DFT results

r2SCAN on r2SCAN+rVV10 geometries predicts that one triplet O2 molecule in amorphous Al2O3 (at one cell's bottleneck, centred 1.2 Å from the nearest atom of the undisturbed glass, closest contact O to Al 2.02 Å) (remark: not checked against measurements; a learned potential made the glass; bonds of the glass change; the search can miss sites where the gas takes an electron or reacts; for the intact gas, which may also react with the glass; what the saddle joins is unconfirmed; the barrier is only a lower bound for its path; the gas is partly an ion, which semilocal DFT favours; some of the gas's spin passes to the glass; a lower path may be missing) has an energy barrier for permeation from the gas phase to the highest saddle point on the most favourable path through the glass of 4.75 eV and a migration barrier from the lowest-energy site to the highest saddle point on the most favorable path through the glass of 3.38 eV. rev-vdW-DF2 on r2SCAN+rVV10 geometries predicts that one H2O molecule in amorphous carbon-doped silicon oxide (SiCOH) with a methyl/Si molar ratio of two thirds (represented by Si27C18O45H54) (at one cell's bottleneck, in a ring of 12 Si and 12 O atoms, centred 2.22 Å from the nearest atom of the undisturbed glass, closest contact H to H 1.95 Å) (remark: not checked against measurements; the glass is a bond-switching model; a lower path may be missing) has an energy barrier for permeation from the gas phase to the highest saddle point on the most favourable path through the glass of 0.20 eV and a migration barrier from the lowest-energy site to the highest saddle point on the most favorable path through the glass of 0.64 eV. rev-vdW-DF2 on r2SCAN+rVV10 geometries gives one H2 molecule in a-Si4O5N2 (at one cell's bottleneck, in a ring of 7 Si, 4 N and 3 O atoms, centred 2.22 Å from the nearest atom of the undisturbed glass, closest contact H to O 2.25 Å) (remark: not checked against measurements; a learned potential made the glass) an energy barrier for permeation from the gas phase to the highest saddle point on the most favourable path through the glass of 0.30 eV and a migration barrier from the lowest-energy site to the highest saddle point on the most favorable path through the glass of 0.42 eV. r2SCAN on r2SCAN+rVV10 geometries gives one N2 molecule in a-TiSi2O6 (at one cell's bottleneck, in a ring of 3 Ti, 3 Si and 6 O atoms, centred 2.08 Å from the nearest atom of the undisturbed glass, closest contact N to O 2.59 Å) (remark: not checked against measurements; a learned potential made the glass) an energy barrier for permeation from the gas phase to the highest saddle point on the most favourable path through the glass of 1.42 eV and a migration barrier from the lowest-energy site to the highest saddle point on the most favorable path through the glass of 1.49 eV. r2SCAN on r2SCAN+rVV10 geometries predicts that one Ar atom in amorphous Y2O3 (at one cell's bottleneck, in a ring of 5 Y and 5 O atoms, centred 1.61 Å from the nearest atom of the undisturbed glass, closest contact Ar to O 2.66 Å) (remark: not checked against measurements; a learned potential made the glass; bonds of the glass change; one of the path's saddles is unconfirmed, so the barrier may be too low; a lower path may be missing) has an energy barrier for permeation from the gas phase to the highest saddle point on the most favourable path through the glass of 3.96 eV and a migration barrier from the lowest-energy site to the highest saddle point on the most favorable path through the glass of 2.42 eV. r2SCAN on r2SCAN+rVV10 geometries predicts that one H2O molecule in a-SiCN:H with 21 at.% H (modeled as Si46N32C26H28) (at one cell's bottleneck, in a ring of 10 Si, 6 C and 4 N atoms, centred 1.71 Å from the nearest atom of the undisturbed glass, closest contact H to H 1.60 Å) (remark: not checked against measurements; the glass is a bond-switching model; for the intact gas, which may also react with the glass) has an energy barrier for permeation from the gas phase to the highest saddle point on the most favourable path through the glass of 0.16 eV and a migration barrier from the lowest-energy site to the highest saddle point on the most favorable path through the glass of 1.20 eV. PBE0-D3(BJ) on r2SCAN+rVV10 geometries predicts that one NO molecule in a-SiC:H with 42 at.% H (modeled as Si40C44H60) (at one cell's bottleneck, centred 1.84 Å from the nearest atom of the undisturbed glass, closest contact N to H 1.84 Å) (remark: not checked against measurements; the glass is a bond-switching model; the search can miss sites where the gas takes an electron or reacts; for the intact gas, which may also react with the glass) has an energy barrier for permeation from the gas phase to the highest saddle point on the most favourable path through the glass of 1.40 eV and a migration barrier from the lowest-energy site to the highest saddle point on the most favorable path through the glass of 1.71 eV. r2SCAN+rVV10 predicts that one Ar atom in a-Sc2O3 (at one cell's bottleneck, in a ring of 4 Sc and 4 O atoms, centred 1.15 Å from the nearest atom of the undisturbed glass, closest contact Ar to O 2.44 Å) (remark: not checked against measurements; a learned potential made the glass; bonds of the glass change; a lower path may be missing) has an energy barrier for permeation from the gas phase to the highest saddle point on the most favourable path through the glass of 4.33 eV, a migration barrier from the lowest-energy site to the highest saddle point on the most favorable path through the glass of 3.21 eV and a zero-point energy correction to the permeation barrier of 0.03 eV. r2SCAN on r2SCAN+rVV10 geometries gives one He atom in a-GeSe2 (at one cell's bottleneck, centred 2.58 Å from the nearest atom of the undisturbed glass, closest contact He to Se 2.72 Å) (remark: not checked against measurements; a learned potential made the glass) an energy barrier for permeation from the gas phase to the highest saddle point on the most favourable path through the glass of 0.32 eV and a migration barrier from the lowest-energy site to the highest saddle point on the most favorable path through the glass of 0.31 eV. rev-vdW-DF2 on r2SCAN+rVV10 geometries predicts that one HF molecule in OSG (SiCOH) with a Si-CH2-Si to Si-O-Si ratio of 1:3 (Si32C16O48H32 cell) (at one cell's bottleneck, in a ring of 8 Si, 2 C and 6 O atoms, centred 2.17 Å from the nearest atom of the undisturbed glass, closest contact H to O 1.57 Å) (remark: not checked against measurements; the glass is a bond-switching model) has an energy barrier for permeation from the gas phase to the highest saddle point on the most favourable path through the glass of 0.10 eV and a migration barrier from the lowest-energy site to the highest saddle point on the most favorable path through the glass of 0.57 eV. rev-vdW-DF2 on r2SCAN+rVV10 geometries predicts that one Kr atom in a-Nb2O5 (at one cell's bottleneck, in a ring of 5 Nb and 5 O atoms, centred 1.97 Å from the nearest atom of the undisturbed glass, closest contact Kr to O 2.53 Å) (remark: not checked against measurements; a learned potential made the glass; bonds of the glass change; one of the path's saddles is unconfirmed, so the barrier may be too low) has an energy barrier for permeation from the gas phase to the highest saddle point on the most favourable path through the glass of 3.72 eV and a migration barrier from the lowest-energy site to the highest saddle point on the most favorable path through the glass of 3.27 eV. rev-vdW-DF2 on r2SCAN+rVV10 geometries predicts that one Kr atom in a-Al3O3N (at one cell's bottleneck, centred 2 Å from the nearest atom of the undisturbed glass, closest contact Kr to Al 2.44 Å) (remark: not checked against measurements; a learned potential made the glass; bonds of the glass change; what the saddle joins is unconfirmed; the top is approximate, as no saddle converged) has an energy barrier for permeation from the gas phase to the highest saddle point on the most favourable path through the glass of 6.11 eV and a migration barrier from the lowest-energy site to the highest saddle point on the most favorable path through the glass of 3.84 eV. PBE0-D3(BJ) on r2SCAN+rVV10 geometries gives one H2 molecule in amorphous ZrSiO4 (at one cell's bottleneck, in a ring of 3 Zr, 3 Si and 6 O atoms, centred 1.27 Å from the nearest atom of the undisturbed glass, closest contact H to O 1.94 Å) (remark: not checked against measurements; a learned potential made the glass; bonds of the glass change) an energy barrier for permeation from the gas phase to the highest saddle point on the most favourable path through the glass of 1.06 eV and a migration barrier from the lowest-energy site to the highest saddle point on the most favorable path through the glass of 1.21 eV. rev-vdW-DF2 on r2SCAN+rVV10 geometries predicts that one Kr atom in a-GeS2 (at one cell's bottleneck, centred 2.32 Å from the nearest atom of the undisturbed glass, closest contact Kr to S 3.10 Å) (remark: not checked against measurements; a learned potential made the glass) has an energy barrier for permeation from the gas phase to the highest saddle point on the most favourable path through the glass of 0.65 eV and a migration barrier from the lowest-energy site to the highest saddle point on the most favorable path through the glass of 0.99 eV. r2SCAN on r2SCAN+rVV10 geometries gives one H2O molecule in a-As2Se3 (at one cell's bottleneck, centred 1.99 Å from the nearest atom of the undisturbed glass, closest contact H to Se 2.32 Å) (remark: not checked against measurements; a learned potential made the glass; one of the path's saddles is unconfirmed, so the barrier may be too low; a lower path may be missing) an energy barrier for permeation from the gas phase to the highest saddle point on the most favourable path through the glass of 0.51 eV and a migration barrier from the lowest-energy site to the highest saddle point on the most favorable path through the glass of 0.83 eV. PBE0-D3(BJ) on r2SCAN+rVV10 geometries predicts that one Kr atom in amorphous carbon-doped silicon oxide (SiCOH) with a methyl/Si molar ratio of unity (represented by Si22C22O33H66) (at one cell's bottleneck, centred 1.96 Å from the nearest atom of the undisturbed glass, closest contact Kr to H 2.66 Å) (remark: not checked against measurements; the glass is a bond-switching model) has an energy barrier for permeation from the gas phase to the highest saddle point on the most favourable path through the glass of 0.71 eV and a migration barrier from the lowest-energy site to the highest saddle point on the most favorable path through the glass of 0.85 eV. rev-vdW-DF2 on r2SCAN+rVV10 geometries gives one triplet O2 molecule in a-ZrO2 (at one cell's bottleneck, in a ring of 5 Zr and 5 O atoms, centred 1.09 Å from the nearest atom of the undisturbed glass, closest contact O to O 2.15 Å) (remark: not checked against measurements; a learned potential made the glass; bonds of the glass change; the search can miss sites where the gas takes an electron or reacts; for the intact gas, which may also react with the glass; the gas is partly an ion, which semilocal DFT favours; some of the gas's spin passes to the glass; one of the path's saddles is unconfirmed, so the barrier may be too low; a lower path may be missing) an energy barrier for permeation from the gas phase to the highest saddle point on the most favourable path through the glass of 5.04 eV and a migration barrier from the lowest-energy site to the highest saddle point on the most favorable path through the glass of 4.34 eV. PBE0-D3(BJ) on r2SCAN+rVV10 geometries predicts that one Ne atom in a-Ta2O5 (remark: not checked against measurements; a learned potential made the glass; in some cells the top is approximate, as no saddle converged, or the barrier is only a lower bound for its path) has an activation energy for permeation, from the gas phase to the top of the easiest path through the glass (median of 5 cells) of 1.48 eV and a median diffusion barrier over 5 cells (highest point on the lowest-barrier path through the glass, relative to the lowest-energy site) of 1.46 eV. r2SCAN+rVV10 predicts that one N2 molecule in amorphous SnO2 (at one cell's bottleneck, in a ring of 5 Sn and 5 O atoms, centred 1.64 Å from the nearest atom of the undisturbed glass, closest contact N to O 2.26 Å) (remark: not checked against measurements; a learned potential made the glass; bonds of the glass change; for the intact gas, which may also react with the glass) has an energy barrier for permeation from the gas phase to the highest saddle point on the most favourable path through the glass of 4.00 eV, a migration barrier from the lowest-energy site to the highest saddle point on the most favorable path through the glass of 4.06 eV and a zero-point energy correction to the permeation barrier of 0.06 eV. rev-vdW-DF2 on r2SCAN+rVV10 geometries predicts that one N2 molecule in a-CaMgSi2O6 (at one cell's bottleneck, in a ring of 2 Ca, 1 Mg, 3 Si and 6 O atoms, centred 1.46 Å from the nearest atom of the undisturbed glass, closest contact N to O 2.38 Å) (remark: not checked against measurements; a learned potential made the glass; bonds of the glass change; a lower path may be missing) has an energy barrier for permeation from the gas phase to the highest saddle point on the most favourable path through the glass of 3.05 eV and a migration barrier from the lowest-energy site to the highest saddle point on the most favorable path through the glass of 2.19 eV. r2SCAN on r2SCAN+rVV10 geometries predicts that one triplet O2 molecule in a-MgSiO3 (at one cell's bottleneck, in a ring of 3 Mg, 2 Si and 5 O atoms, centred 1.54 Å from the nearest atom of the undisturbed glass, closest contact O to Mg 1.97 Å) (remark: not checked against measurements; a learned potential made the glass; bonds of the glass change; the search can miss sites where the gas takes an electron or reacts; the gas is partly an ion, which semilocal DFT favours; a lower path may be missing) has an energy barrier for permeation from the gas phase to the highest saddle point on the most favourable path through the glass of 3.24 eV and a migration barrier from the lowest-energy site to the highest saddle point on the most favorable path through the glass of 2.96 eV. PBE0-D3(BJ) on r2SCAN+rVV10 geometries predicts that one H2 molecule in a-MgAl2O4 (at one cell's bottleneck, in a ring of 4 Al and 4 O atoms, centred 1.66 Å from the nearest atom of the undisturbed glass, closest contact H to O 1.93 Å) (remark: not checked against measurements; a learned potential made the glass; bonds of the glass change; a lower path may be missing) has an energy barrier for permeation from the gas phase to the highest saddle point on the most favourable path through the glass of 1.98 eV and a migration barrier from the lowest-energy site to the highest saddle point on the most favorable path through the glass of 1.86 eV. r2SCAN+rVV10 predicts that one N2 molecule in a-Hf2Si2O5N2 (remark: not checked against measurements; a learned potential made the glass; for the intact gas, which may also react with the glass; in some cells the barrier is only a lower bound for its path, or the gas is partly an ion, which semilocal DFT favours) has an activation energy for permeation, from the gas phase to the top of the easiest path through the glass (median of 5 cells) of 2.65 eV, a permeation activation energy EP including zero-point energy (highest point of the easiest path across the glass, gas-phase reference, 5-cell median) of 2.72 eV, a median diffusion barrier over 5 cells (highest point on the lowest-barrier path through the glass, relative to the lowest-energy site) of 2.64 eV and a ZPVE-corrected diffusion energy barrier (top of the easiest percolation path through the glass, lowest-energy site taken as zero, median over 5 cells) of 2.63 eV. r2SCAN on r2SCAN+rVV10 geometries gives one N2 molecule in amorphous GeO2 (at one cell's bottleneck, in a ring of 8 Ge and 8 O atoms, centred 1.38 Å from the nearest atom of the undisturbed glass, closest contact N to O 2.63 Å) (remark: not checked against measurements; a learned potential made the glass; bonds of the glass change) an energy barrier for permeation from the gas phase to the highest saddle point on the most favourable path through the glass of 1.61 eV and a migration barrier from the lowest-energy site to the highest saddle point on the most favorable path through the glass of 1.72 eV. rev-vdW-DF2 on r2SCAN+rVV10 geometries predicts that one NH3 molecule in borosilicate glass with four B to 15 Si (modelled as Si30B8O72) (at one cell's bottleneck, in a ring of 8 Si, 2 B and 10 O atoms, centred 2.02 Å from the nearest atom of the undisturbed glass, closest contact H to O 2.28 Å) (remark: not checked against measurements; the glass is a bond-switching model) has an energy barrier for permeation from the gas phase to the highest saddle point on the most favourable path through the glass of -0.01 eV and a migration barrier from the lowest-energy site to the highest saddle point on the most favorable path through the glass of 1.02 eV. PBE0-D3(BJ) on r2SCAN+rVV10 geometries gives one H2O molecule in a-Y2Si2O7 (remark: not checked against measurements; a learned potential made the glass; for the intact gas, which may also react with the glass; in some cells the gas reacts beyond the saddle, or a lower path may be missing, or what the saddle joins is unconfirmed, or the barrier is only a lower bound for its path, or one of the path's saddles is unconfirmed, so the barrier may be too low, or the top is approximate, as no saddle converged) an activation energy for permeation, from the gas phase to the top of the easiest path through the glass (median of 5 cells) of 1.14 eV and a median diffusion barrier over 5 cells (highest point on the lowest-barrier path through the glass, relative to the lowest-energy site) of 2.36 eV. rev-vdW-DF2 on r2SCAN+rVV10 geometries gives one triplet O2 molecule in amorphous SiOₓ with x = 1.5 (modelled as Si44O66) (at one cell's bottleneck, in a ring of 7 Si and 7 O atoms, centred 2.32 Å from the nearest atom of the undisturbed glass, closest contact O to O 2.50 Å) (remark: not checked against measurements; the glass is a bond-switching model; the search can miss sites where the gas takes an electron or reacts) an energy barrier for permeation from the gas phase to the highest saddle point on the most favourable path through the glass of 0.71 eV and a migration barrier from the lowest-energy site to the highest saddle point on the most favorable path through the glass of 0.94 eV. rev-vdW-DF2 on r2SCAN+rVV10 geometries predicts that one Kr atom in a-La2Si2O7 (at one cell's bottleneck, centred 1.75 Å from the nearest atom of the undisturbed glass, closest contact Kr to O 2.71 Å) (remark: not checked against measurements; a learned potential made the glass; bonds of the glass change; what the saddle joins is unconfirmed; one of the path's saddles is unconfirmed, so the barrier may be too low; a lower path may be missing) has an energy barrier for permeation from the gas phase to the highest saddle point on the most favourable path through the glass of 3.27 eV and a migration barrier from the lowest-energy site to the highest saddle point on the most favorable path through the glass of 2.63 eV. PBE0-D3(BJ) on r2SCAN+rVV10 geometries gives one Ne atom in a-Ga2O3 (at one cell's bottleneck, in a ring of 6 Ga and 6 O atoms, centred 0.73 Å from the nearest atom of the undisturbed glass, closest contact Ne to Ga 2.31 Å) (remark: not checked against measurements; a learned potential made the glass; bonds of the glass change; the barrier is only a lower bound for its path; one of the path's saddles is unconfirmed, so the barrier may be too low; a lower path may be missing) an energy barrier for permeation from the gas phase to the highest saddle point on the most favourable path through the glass of 3.12 eV and a migration barrier from the lowest-energy site to the highest saddle point on the most favorable path through the glass of 2.84 eV. r2SCAN on r2SCAN+rVV10 geometries gives one triplet O2 molecule in a-TiO2 (remark: not checked against measurements; a learned potential made the glass; the search can miss sites where the gas takes an electron or reacts; in some cells what the saddle joins is unconfirmed, or the gas is partly an ion, which semilocal DFT favours, or some of the gas's spin passes to the glass, or the barrier is only a lower bound for its path, or a lower path may be missing, or the top is approximate, as no saddle converged) an activation energy for permeation, from the gas phase to the top of the easiest path through the glass (median of 5 cells) of 3.53 eV and a median diffusion barrier over 5 cells (highest point on the lowest-barrier path through the glass, relative to the lowest-energy site) of 2.50 eV. rev-vdW-DF2 on r2SCAN+rVV10 geometries gives one triplet O2 molecule in a-SiOₓ (x = 1.75, Si40O70 model) (at one cell's bottleneck, in a ring of 7 Si and 6 O atoms, centred 2.16 Å from the nearest atom of the undisturbed glass, closest contact O to O 2.48 Å) (remark: not checked against measurements; the glass is a bond-switching model; the search can miss sites where the gas takes an electron or reacts) an energy barrier for permeation from the gas phase to the highest saddle point on the most favourable path through the glass of 1.02 eV and a migration barrier from the lowest-energy site to the highest saddle point on the most favorable path through the glass of 1.31 eV. rev-vdW-DF2 on r2SCAN+rVV10 geometries predicts that one NO molecule in amorphous SiBCN (hydrogen content 8 at.%, cell composition Si28B24N54C8H10) (at one cell's bottleneck, in a ring of 8 Si, 3 B and 11 N atoms, centred 1.95 Å from the nearest atom of the undisturbed glass, closest contact O to H 2.00 Å) (remark: not checked against measurements; the glass is a bond-switching model; the search can miss sites where the gas takes an electron or reacts; for the intact gas, which may also react with the glass) has an energy barrier for permeation from the gas phase to the highest saddle point on the most favourable path through the glass of 0.80 eV.